First-principles data

When SrPbZn2O2S2 (P3m1) is calculated with DFT-LDA, the theoretical bandgap energy is 2.08 eV.
When SnGe8C (R3m) is calculated with SOGGA (remark: doubtful: it includes the strain energy of another functional's geometry), the ΔEf is 0.32 eV/atom.
When AuAg5Ti4 (Amm2) is calculated with MACE-MPA-0 (machine-learned potential), the V/N is 17.4 Å3/atom.
We ran N12 on SnGeSeTe (Cc) (remark: doubtful: it includes the strain energy of another functional's geometry) and found that its ΔEf is -0.20 eV/atom.
We ran PBEsol+DMFT on NbC (Amm2) and found that its largest persistent d-electron local moment in the paramagnet is 0.127 μB, its max. instantaneous d moment is 1.659 μB and its m*/m_band is 1.091.
When the (100) surface of D022 VPd3 (I4/mmm) (5.7 Å film) is calculated with DFT (PBEsol) (remark: not the ground state), the average nearest-neighbor distance ⟨dNN⟩ is 2.637 Å, the film thickness measured between the outermost atomic centers is 3.861 Å and the minimum interatomic distance is 2.604 Å.
We ran HSE06 hybrid DFT on HgBa2S3 (Pnma) and found that its a-axis length is 8.978 Å, its b-axis length is 4.361 Å and its c-axis lattice parameter is 17.38 Å.
When NiCu3O4 (Fmmm) is calculated with DFT-LDA, the theoretical bandgap energy is 0.00 eV.
We ran optB88-vdW on the (11-20) surface of YAgSe2 (P-3m1) (4.0 Å film) and found that its conduction band minimum below the vacuum level is 3.99 eV.
We ran HSE12 on the (11-20) facet of Sn2Rh4YCa (P-6m2) (4.4 Å slab) and found that its electronic density of states near the Fermi level (within about 0.2 eV) is 0.444 states/eV per atom.
When a (0001) film of Co (ca. 10 Å thick, outermost cobalt exchanged for iron) is calculated with r2SCAN meta-GGA, the electronic density of states near the Fermi level (within about 0.2 eV) is 0.990 states/eV per atom, the spin polarization near EF is -72.86 % and the largest single-site spin moment (m_max) is 2.898 μB.
When a neutral Fe vacancy (site 1 of 4) in Fe15Co (Pm-3m) (32-atom cell) is calculated with SOGGA, the electronic density of states near the Fermi level (within about 0.4 eV) is 0.957 states/eV per atom, the spin polarization near EF is 24.72 %, the total spin moment ms of the cell is 67.23 μB and the largest single-site spin moment (m_max) is 2.323 μB.
We ran r2SCAN+SOC on a neutral Ta monovacancy (V_Ta) (site 1 of 2) in Ta3ZrC4 (Pmmm) (32-atom supercell, elemental reference states) (remark: doubtful) and found that its formation energy is 4.49 eV.
We ran r2SCAN meta-GGA on substitutional Ru on the Zn site (Ru_Zn) in LiNbO3-type TiZnO3 (R3c) (sublattice concentration 1/8) and found that its substitution energy is 2.18 eV.
We ran HSE06+D3 on Li2TeI6 (R-3) and found that its a-axis length is 7.290 Å, its c-axis lattice parameter is 21.03 Å, its crystal density is 4.647 g/cm3, its average nearest-neighbor distance ⟨dNN⟩ is 2.941 Å and its average interlayer spacing is 7.009 Å.
When AlInPAs (R3m) is calculated with DFT (PBEsol), the theoretical width of the largest electronic gap close to EF is 0.713 eV and the theoretical gap between the highest occupied and lowest unoccupied levels is 0.713 eV.